{"compound": "amorphous InGaZnO4 quenched at 3 K/ps", "system": "In atom (neighbours O at 2.16, 2.23, 2.26, 2.27 and 2.29 Å; H at 1.80 Å; nearest metal Ga at 3.17 Å; 1.8 Å from the defect) at an O vacancy holding one H (charge -1; as H on metal; the missing O was bonded to 3 In; nearest metals In at 1.6 Å, In at 2.1 Å, In at 2.2 Å, Ga at 2.9 Å and Ga at 3.5 Å)", "method": "DFT (r2SCAN)", "remark": "not checked against measurements; a learned potential made the glass; metals trap two of the electrons, and in HSE06 such forms are almost never as stable as charge +1; without the cell's charged background, about 0.2 eV higher per unit of positive charge; with the core hole its sign may differ", "In 1s binding energy shift without final-state effects, relative to the In average in the defect-free film [eV]": 0.23, "In 1s binding energy shift in the initial-state approximation, relative to the same atom without the defect [eV]": 0.11}